a 3-atom Ni cluster on bare TiN(111), ending in Ti, lowest form found, unreacted with the surface by PBEsol (remark: the same calculation in r2SCAN+rVV10 missed its lab check; the program warned about an electronic state; the slab's magnetism may be an artefact) → binding energy per atom against isolated adatoms (positive if bound) 0.24 eV, energy to detach one atom as an isolated adatom 0.48 eV, energy per atom relative to the bulk metal 0.02 eV, binding energy per atom against free atoms (positive if bound) 5.43 eV
a 3-atom Co cluster on Ru(0001), with a quarter layer of O in hcp hollows (2×2), lowest form found, unreacted with the surface by RPBE (remark: the same calculation in r2SCAN+rVV10 missed its lab check) → binding energy per atom against isolated adatoms (positive if bound) 0.58 eV, energy per atom relative to the bulk metal 0.97 eV, binding energy per atom against free atoms (positive if bound) 3.38 eV